Compound, Functional, Remark, Bond dissociation energy at 0 K [eV]
the gas-phase dissociation MoCl2(CO) → MoCl(CO) + Cl, CCSD(T)//ωB97X-D3(BJ), not checked against measurements; a ground state's spin is unsure, 3.48
the gas-phase dissociation Au(OH) → Au + OH, PBE0-D3(BJ)//ωB97X-D3(BJ), not checked against measurements, 2.25